Calculated properties

At the HSE level, the Sr-Zn-Al compound Sr$_{2}$ZnAl$_{3}$ (Cm) (remark: doubtful: it includes the strain energy of another functional's geometry) shows a formation energy of -0.27 eV per atom.
According to r²SCAN, In substituting for Mg in MgYCu (Pbcm) (1 in 8) has a substitution energy of -0.88 eV.
At the BEEF-vdW level, a (110)-oriented surface of Sc-Co-Pd compound Sc$_{3}$Co$_{2}$Pd (P4/mmm) (d$_{slab}$ = 4.4 Å) shows a magnetic moment of 0.03 μB per atom.
At the r²SCAN level, rhodium-site manganese (4-fold site) in La-Rh-Cu-Al compound La$_{2}$Rh$_{3}$CuAl$_{4}$ (P$\bar{4}$m2) (1/12 substitution) shows a density of states within about 0.4 eV of the Fermi level of 0.676 states/eV per atom, a spin polarisation near the Fermi level of 2.06 %, a net spin moment of the cell of 3.577 μB and a largest spin moment on one atom of 3.877 μB.
According to HSE12s, the scandium aluminate (010) surface (P2$_{1}$/m) (d$_{slab}$ = 8.1 Å) has a theoretical smallest direct gap of 5.198 eV.
According to rev-vdW-DF2, a nanosheet of VSn$_{2}$S$_{4}$Se$_{2}$ (C2/m) (thickness of 2 layers) has a work function of 5.95 eV.
At the r²SCAN level, Ga substituting for Al in In2Al (C2/c) (1 in 8) shows a density of states within about 0.4 eV of the Fermi level of 0.390 states/eV per atom.
According to GGA-PBEsol, HgZnSSe (R3m) has a theoretical gap between filled and empty levels of 0.000 eV.
At the HISS level, niobium-site lead in L12 NbRu$_{3}$ (1/8 substitution) shows a density of states within about 0.4 eV of the Fermi level of 0.797 states/eV per atom.
According to rVV10, a nanosheet of magnesium tin oxide (MgSn$_{2}$O$_{3}$) (Pmmn) (thickness of 2 layers) has a hole mass (harmonic mean over directions) of 0.681 m_e.
At the HSE level, a (11$\bar{2}$0)-oriented surface of magnesium chromium fluoride (MgCrF$_{6}$) (P312) (d$_{slab}$ = 9.6 Å) (remark: doubtful: this k-mesh is coarse for a metal) shows an ionization energy of 9.48 eV.
According to GGA-PBEsol, a (110)-oriented surface of Cr-Rh compound CrRh (P4/mmm) (d$_{slab}$ = 11.1 Å) (remark: doubtful) has a magnetic moment of 0.31 μB per atom.